DFT results

We ran PBE0-D3(BJ) on gaseous ZrF4(CO) and found that its shortest center-to-ligand Zr-F distance is 1.892 Å, its maximum Zr-F distance between the central atom and its ligands is 1.903 Å, its R(Zr-C), central atom-ligand is 2.732 Å, its intrinsic atomic orbital partial charge on the central zirconium is 1.90 e and its net atomic charge of the central zirconium atom by Bader partitioning is 2.78 e.